First-principles data

Ag4GeSb3Te8 (space group R-3m), Br substituting for Te (next to 3 Ag and 3 Sb), 1 in 16 / HSE06 / substitutional energy -0.3 eV
NbSc2LiN4 (space group Fmm2, #42), N-site P (next to 1 Li, 1 Nb and 4 Sc), substitution level 1/16 / rVV10 (remark: doubtful: it includes the strain energy of another functional's geometry) / substitutional energy 3.4 eV
CdCaPH (space group P63mc, #186), Ca-site Sc, substitution level 1/8 / MS-B86bl (remark: doubtful) / substitutional energy 1.4 eV
Al2In3AsSb4 (space group C2, #5), Sb-site Bi (site 3 of 4), substitution level 1/12 / r2SCAN / substitutional energy 0.5 eV
In2Ga2PAs3 (space group Amm2), Pb substituting for In, 1 in 8 / HSE06 (remark: doubtful) / substitutional energy 1.7 eV
pirquitasite (SnZnAg2S4) (space group I-4, #82), Sn-site Pb, substitution level 1/4 / PBEsol / substitutional energy 1.0 eV
Mo2TiSi2C5 (space group R3m, #160), Ti-site W, substitution level 1/4 / PBEsol / substitutional energy 1.0 eV
CsCl-type TiBe, Ti-site Cu, substitution level 1/32 / r2SCAN+rVV10 / substitutional energy 1.0 eV
scheelite-type CaMoO4 (space group I41/a), Ir substituting for Ca, 1 in 8 / r2SCAN / substitutional energy 10.4 eV
PbHf2C (space group P63/mmc, #194), C-site P, substitution level 1/8 / HSE06 (remark: doubtful) / substitutional energy 0.5 eV
InCaSr2N (space group P4/mmm, #123), Sr-site La, substitution level 1/16 / r2SCAN / substitutional energy -1.3 eV
rhombohedral Al4C3, Al-site Mn (site 2 of 2), substitution level 1/16 / PBEsol / substitutional energy 1.8 eV
CaC2-III, C-site Si (4-fold site), substitution level 1/48 / HSE06 / substitutional energy 2.5 eV
PtRu6Nb5 (space group C2/m, #12), Nb-site Zr (site 3 of 3), substitution level 1/10 / PBEsol / substitutional energy -0.7 eV
AlAsSiS, Ga substituting for Al in a sheet, 1 in 12 / r2SCAN / substitutional energy 0.5 eV
Ga6InAs7 (space group Cm, #8), As-site Bi (site 5 of 7), substitution level 1/21 / SevenNet-l3i5 (machine-learned potential) / substitutional energy 1.1 eV
Zn2PtBa2 (space group C2/m, #12), Pt-site Ni, substitution level 1/6 / N12 (remark: doubtful: it includes the strain energy of another functional's geometry) / substitutional energy 1.5 eV
MgRb2CsBr5 (space group Immm, #71), Rb-site Ca, substitution level 1/8 / LDA (remark: doubtful: it includes the strain energy of another functional's geometry) / substitutional energy 1.2 eV
cubic perovskite SrSiO3, Sr-site Ca, substitution level 1/8 / PBEsol / substitutional energy -0.3 eV
Fe2TiSr3O9 (space group P-3m1, #164), Fe-site Ru, substitution level 1/6 / PBEsol / substitutional energy 0.9 eV
Zn4Cu3Pt (space group Pmma, #51), Zn-site Al (site 2 of 2), substitution level 1/16 / AM05 (remark: doubtful: it includes the strain energy of another functional's geometry) / substitutional energy -0.5 eV
TiHf3Se4Te4 (space group P3m1, #156), Hf-site Sc (next to 3 Se and 3 Te), substitution level 1/9 / r2SCAN+D3(BJ)-ATM / substitutional energy -0.5 eV
Mo2W3Nb (space group P4/mmm, #123), W-site vanadium (next to 8 W), substitution level 1/12 / SOGGA (remark: doubtful: it includes the strain energy of another functional's geometry) / substitutional energy -0.3 eV
In3Sr9O2 (space group P-3m1, #164), Sr-site Ba (12-fold site), substitution level 1/18 / MACE-MPA-0 (machine-learned potential) / substitutional energy 0.2 eV